Simulation summary

Task: estimate the r²SCAN+rVV10 result for Ti$_9$Se$_2$(010)/Cu(110), lattice match 2.
Answer: work of separation 2.43 J/m², shortest distance across 2.35 Å and contact potential -0.497 eV

Q: What does r²SCAN+rVV10 give for P4/mbm Nb3Si2(110) on I4mm Pb2ZrTiO6(100) [perovskite (110)] (remark: this method failed a lab check: work of separation)?
A: The work of separation is 2.89 J/m².